Simulation summary

| formula | method | result |
|---|---|---|
| Fdd2 Ag2O3(110) deposited on P-62m CaAgAs(10-10) | r2SCAN+rVV10 with HSE06 band edges | valence offset (film less substrate) -1.87 eV |
| Ibam SiS2(100) deposited on Pnma CaSc2O4(100) | r2SCAN+rVV10 with HSE06 band edges | valence offset (film less substrate) -1.35 eV; conduction offset (film less substrate) -2.67 eV |